First-principles data

Calculations on ruthenium substituting for zirconium (Ru_{Zr}) in m-ZrO2 (charge +2, spin 1, about C1 symmetry, nucleus: Ru with 7 O at 1.84 to 2.15 Å, part of the defect and with the most spin) with r²SCAN on HSE06 geometries (remark: transition-metal guests' couplings missed their lab check; the ground state is unsure; the orbital term is left out, and may be large) yield a ¹⁰¹Ru Fermi-contact hyperfine parameter of 57.1 MHz and a ¹⁰¹Ru uniaxial hyperfine parameter (A∥ − A_iso)/2 of -7.96 MHz. With PBEsol on HSE06 geometries, we obtain for ruthenium substituting for tin (Ru_{Sn}) in rutile SnO2 (charge +1, spin 3/2, about D2h symmetry, nucleus: Ru with 6 O at 1.95 to 1.98 Å, part of the defect and with the most spin) (remark: transition-metal guests' couplings missed their lab check; the orbital term is left out, and may be large) a ¹⁰¹Ru Fermi-contact hyperfine parameter of 41.0 MHz and a ¹⁰¹Ru uniaxial hyperfine parameter (A∥ − A_iso)/2 of -1.45 MHz.